| crystal | system | method | remark | ²⁹Si Fermi contact term [MHz] | anisotropic part b of the silicon-29 hyperfine interaction (where A∥ = a + 2b) [MHz] |
|---|---|---|---|---|---|
| silicon (Si) | S_Si, charge +1, spin 1/2, about C3v symmetry, nucleus: Si with 4 Si at 2.36 Å, 5.87 Å from the atom with the most spin, mean of 9 alike | HSE06 | the isotropic part lacks core polarization | -12.8 | -0.42 |